NbTe4 in P4/mcc, face: (0 0 1)
functional: r2SCAN+rVV10, with faces that a learned potential relaxed and DFT didn't
nanoparticle formation energy ΔEf at a size of 5 nm, using slab models relaxed only with a machine-learned interatomic potential: -0.280 eV per atom

Cu2SrO2 in I4_1/amd, tetragonal
functional: r2SCAN+U, with faces that a learned potential relaxed and DFT didn't
nanoparticle formation energy ΔEf at a size of 5 nm, using slab models relaxed only with a machine-learned interatomic potential: -1.492 eV per atom

Bi5S7 in C2/m, monoclinic
functional: r2SCAN, with faces that a learned potential relaxed and DFT didn't
nanoparticle formation energy ΔEf at a size of 5 nm, using slab models relaxed only with a machine-learned interatomic potential: -0.264 eV per atom

LiLa2Ge3 in Fmmm, face: (3 1 5)
functional: r2SCAN+rVV10, with faces that a learned potential relaxed and DFT didn't
nanoparticle formation energy ΔEf at a size of 5 nm, using slab models relaxed only with a machine-learned interatomic potential: -0.657 eV per atom

FeSb2O6 in P42/mnm, face: (0 0 1)
functional: r2SCAN, with faces that a learned potential relaxed and DFT didn't
nanoparticle formation energy ΔEf at a size of 5 nm, using slab models relaxed only with a machine-learned interatomic potential: -1.441 eV per atom

orthorhombic gadolinium scandium oxide, face: (1 0 1)
functional: r2SCAN, with faces that a learned potential relaxed and DFT didn't
nanoparticle formation energy ΔEf at a size of 5 nm, using slab models relaxed only with a machine-learned interatomic potential: -3.642 eV per atom

AlPtHf in Pnma, orthorhombic
functional: r2SCAN, with faces that a learned potential relaxed and DFT didn't
nanoparticle formation energy ΔEf at a size of 5 nm, using slab models relaxed only with a machine-learned interatomic potential: -0.804 eV per atom

Sc2Ru3Si4 in C2/c, face: (0 0 1)
functional: r2SCAN, with faces that a learned potential relaxed and DFT didn't
nanoparticle formation energy ΔEf at a size of 5 nm, using slab models relaxed only with a machine-learned interatomic potential: -0.661 eV per atom

Sc6AsS3 in P21/m
functional: r2SCAN, with faces that a learned potential relaxed and DFT didn't
nanoparticle formation energy ΔEf at a size of 5 nm, using slab models relaxed only with a machine-learned interatomic potential: -1.382 eV per atom

Bi2AsSe2 in C2/m
functional: r2SCAN+D4, with faces that a learned potential relaxed and DFT didn't
nanoparticle formation energy ΔEf at a size of 5 nm, using slab models relaxed only with a machine-learned interatomic potential: -0.177 eV per atom

Rb2Pt(CN)4 (rubidium platinocyanide) in Imma, orthorhombic
functional: r2SCAN+rVV10, with faces that a learned potential relaxed and DFT didn't
nanoparticle formation energy ΔEf at a size of 5 nm, using slab models relaxed only with a machine-learned interatomic potential: -0.224 eV per atom

scheelite zirconium orthogermanate
functional: r2SCAN+rVV10, with faces that a learned potential relaxed and DFT didn't
nanoparticle formation energy ΔEf at a size of 5 nm, using slab models relaxed only with a machine-learned interatomic potential: -2.738 eV per atom